When La2CoCuO6 (#148) is calculated with SevenNet-l3i5 (machine-learned potential) (remark: without LO-TO splitting), the highest Γ-point phonon frequency is 480 1/cm. We ran DFT (r2SCAN) on a BeCdSe2(100) slab (#33) (6.7 Å thick film) and found that its EA is 3.63 eV. When a W atom occupying a Mo lattice site in MoRu5 (#187) (16.7% W-doped) is calculated with DFT (r2SCAN), the ⟨d⟩ from the doped site to its 12 NNs is 2.725 angstrom and the change in average atomic volume is 0.100 %. When a Sn atom occupying an Al lattice site in Ag7Al (#225) (1 out of 4) is calculated with MACE-MPA-0 (machine-learned potential), the substitution energy E_sub is 0.00 eV.